DFT results

1. a-SiO2 in the dried state (surface concentration of free OH: 1.4/nm²) with Si sites that are strained and exposed, reaction MoOCl4 → MoOCl3* + Cl*, 1.45 nm² surface unit cell, gas-phase pressure of 10 Pa: transition-state theory on HSE06-D3(BJ)//r2SCAN+rVV10 (remark: r2SCAN+rVV10 missed its lab check on sticking probabilities; a higher saddle may lie on the way; an upper limit; no saddle was found; one patch of a glass that a learned potential made; the slab has a lower form) log10 of the net turnover frequency in s⁻¹ at 150 °C, neglecting competing reactions 4.2, log10 of the net turnover frequency in s⁻¹ at 250 °C, neglecting competing reactions 4.2, log10 of the net turnover frequency in s⁻¹ at 350 °C, neglecting competing reactions 4.1, log10 of the net turnover frequency in s⁻¹ at 450 °C, neglecting competing reactions 4.1
2. amorphous Si3N4 with surface densities of 4.3 NH2 and 4.3 NH per nm², reaction N-H* + SiHCl3 → N-SiCl3* + H2, 1.16 nm² surface unit cell, gas-phase pressure of 10 Pa: transition-state theory on ωB97M-V//r2SCAN+rVV10 (remark: r2SCAN+rVV10 missed its lab check on sticking probabilities; includes a surface proton's move; its edge-sharing tetrahedra may be unusually reactive; one patch of a glass that a learned potential made; other bonds change too; the slab has a lower form; with estimated vibrations) log10 of the net turnover frequency in s⁻¹ at 150 °C, neglecting competing reactions -3.5, log10 of the net turnover frequency in s⁻¹ at 250 °C, neglecting competing reactions -3.1, log10 of the net turnover frequency in s⁻¹ at 350 °C, neglecting competing reactions -2.8, log10 of the net turnover frequency in s⁻¹ at 450 °C, neglecting competing reactions -2.5
3. bare Ru(0001) slab, reaction Hf(MeCp)2Me(OMe) → Hf(MeCp)2(OMe)* + Me* (Hf(MeCp)2Me(OMe) = methoxo(methyl)bis(methylcyclopentadienyl)hafnium) at a full inhibitor layer of acetic acid (bound by AcOH → C2H3O2* + ½ H2; 7.6 per nm²), 1.57 nm² surface unit cell, gas-phase pressure of 10 Pa: transition-state theory on optB88-vdW//r2SCAN+rVV10 (remark: not checked against measurements; a surface atom is drawn up, over an unknown barrier; from a constrained structure, not a true saddle; the final products' energy is unknown; with estimated vibrations) log10 of the net turnover frequency in s⁻¹ at 150 °C, neglecting competing reactions -56.4, log10 of the net turnover frequency in s⁻¹ at 250 °C, neglecting competing reactions -46.5, log10 of the net turnover frequency in s⁻¹ at 350 °C, neglecting competing reactions -39.7
4. amorphous Al2O3 with 7.2 OH per nm², carrying the product of Mo(cht)(CO)3 → Mo(cht)(CO)2* + CO, reaction Mo(cht)(CO)2* + H2 → MoH(CO)2(cht·H)*, 1.11 nm² surface unit cell, gas-phase pressure of 10 Pa: transition-state theory on rev-vdW-DF2//r2SCAN+rVV10 (remark: not checked against measurements; a higher saddle may lie on the way; one patch of a glass that a learned potential made; the product can fall back, so it assumes a further step that takes 1 s; the slab has a lower form; with estimated vibrations) log10 of the net turnover frequency in s⁻¹ at 150 °C, neglecting competing reactions -17.9, log10 of the net turnover frequency in s⁻¹ at 250 °C, neglecting competing reactions -16.4, log10 of the net turnover frequency in s⁻¹ at 350 °C, neglecting competing reactions -15.5, log10 of the net turnover frequency in s⁻¹ at 450 °C, neglecting competing reactions -14.7